Calculated properties

Crystal & Space group & System & Functional & Result \\
\hline
TbFe4Al8 & I4/mmm & - & PBE & formation enthalpy -0.43 eV/atom \\
Al7P3As2Sb2 & R3m & (0001)-plane biaxial strain: -3% & B3LYP & calculated smallest direct gap 1.935 eV \\
Fe3In2 & R-3m & -0.5% biaxial strain in the (0001) plane & PET-OMat-S (machine-learned potential) & strain energy per atom 0.549 meV atom⁻¹; ⟨σ_∥⟩ (tension positive) -1.115 GPa \\
HS & F-43m & - & LDA & volume per atom 10.0 Å3/atom \\
Cs4SnS4 & P-43m & uniaxially strained by +1.5% along [110] & r²SCAN & calculated E_g 2.62 eV \\
Re3Rh5 & Pmm2 & - & MACE-MPA-0 (machine-learned potential) & lowest q = 0 optical phonon frequency ν_opt (minus sign if imaginary) 80.06 1/cm \\
CdCu2 & I4/mmm & cell parameters taken from ScCu2 & r²SCAN & density of states N(E) averaged over approximately E_F ± 0.2 eV 0.291 states/eV per atom; Fermi-surface average of v_F 12.73 10⁵ m/s \\
AlB5N6 & Cm & (100)-plane biaxial strain: -3.6% & LDA & d_max from N to its first coordination shell 1.798 Å; out-of-plane strain ε_⊥ for the (100) orientation 1.513 % \\